r2SCAN + Landauer transport gives the Al-terminated θ-CuAl2(110) / about 5 Å of melt-quenched TiN / Al-terminated θ-CuAl2(110) junction (mean of 3 small samples, listed from the bottom up, close-packed rows parallel) (remark: this method missed its lab check on sharp joins of pure metals; a learned potential made the glass; the film has reacted with the leads; may not be converged) a specific resistance of 3.71 fΩ m².
RPBE//rev-vdW-DF2 predicts that HCOO adsorbed on Ru(0001) precovered with 0.6 cymene per nm² (1.59 nm² cell, cymene: p-cymene) (remark: the same calculation in rev-vdW-DF2 missed its lab check on clean surfaces) has a ΔE_form with H2O, CH4 and H2 gases as the energy reference of 1.62 eV.
r2SCAN predicts that P migration by the vacancy mechanism in rock-salt ZrN (space group Fm-3m) (path: the lowest for long-range travel, on N's site, paired with a vacancy of N) (remark: not checked against measurements) has an E_mig of 3.86 eV, a migration volume (positive if pressure raises the barrier) of 3.8 Å³, a rate of change of the diffusion barrier with equibiaxial tensile strain in the (001) plane, lowest value over orientations of -369 meV/%, a highest slope of migration energy vs. tensile biaxial strain in the (001) plane among hop orientations of 39 meV/%, a lower limit over orientations of the slope of hopping barrier versus tensile strain, uniaxial loading along [100] of -152 meV/% and a highest change in migration barrier per unit tensile strain over all orientations, uniaxial stress along [100] of 184 meV/%.
PBEsol on HSE06 geometries predicts that interstitial C in wurtzite aluminum nitride (charge 0, spin 1, about Cs symmetry, nucleus: N with 4 Al at 1.86 to 1.90 Å, 2.98 Å from the atom with the most spin, mean of 2 alike) (remark: the ground state is unsure) has an a_iso(¹⁴N) of 4.77 MHz, a ¹⁴N anisotropic hyperfine constant b (A∥ = a + 2b) of 0.83 MHz, a ¹⁴N nuclear quadrupole coupling constant of -0.42 MHz and a spin density integrated over the atom's Voronoi cell of 0.032 electrons.